Simulation summary

Sc₅Si₄ (space group P4₁2₁2, #92) by r2SCAN -> theoretical density 3.28 g/cc, ΔE vs. competing phases 17 meV atom⁻¹, crystal binding energy relative to isolated atoms 5.14 eV atom⁻¹, DOS(E_F) 0.64 per eV per atom
Zr₈O₃N₂ (space group R3̄m, #166) by r2SCAN -> incompressibility 189 GPa
InPt₂Y (space group P6₃/mmc, #194) by r2SCAN -> root mean square Fermi velocity 5.57 10⁵ m/s, Drude plasma frequency for E ∥ a 5.05 eV, ħω_p,b 5.05 eV, c-axis plasma energy ħω_p 4.29 eV
SnZn₂GeN₄ (space group Pc, #7) by HSE06 -> enthalpy of formation -0.11 eV atom⁻¹
Si2Se (space group Ama2), temperature: 300, grain: 20 by r2SCAN -> lattice contribution to the c-axis thermal conductivity at 300 K from Boltzmann transport theory at the r2SCAN level 14.33 W m-1 K-1
Hf3Pd4Si4 (space group Immm) by r2SCAN -> incompressibility 182 GPa
MnEr₆Te₂ (space group P6̄2m, #189), (112̄0) surface plane by r2SCAN -> γ_surf 0.89 J/m2
Ni₃Ta₂Si (space group P6₃/mmc, #194) by r2SCAN -> middle principal plasma frequency normalised by the highest 0.64, solar absorptance of a flat surface 41 %, light transmittance τ_v of a layer of thickness 10 nm under daylight illumination 22 %, localized surface plasmon resonance quality factor −ε_1/ε_2 at 633 nm 0.02, reflectivity R(λ = 633 nm) 55 %, reflectance contrast between polarisations at 633 nm 12 points
W₅V₄Mg (space group P4/mmm, #123) by r2SCAN -> enthalpy of formation 0.16 eV atom⁻¹
Be₂MgAs₂ (space group P3̄m1, #164) by r2SCAN -> max. principal κ_L (300 K, BTE, r2SCAN) 13.44 W m-1 K-1, r2SCAN gain in phonon thermal conductivity at 300 K with all elements monoisotopic 1.0 %
Ge3Te4 (space group Pnma) by r2SCAN -> magnetization M 0.00 μB/atom
9R-BaGeO3 (space group R-3m) by HSE06 -> theoretical smallest direct gap 3.90 eV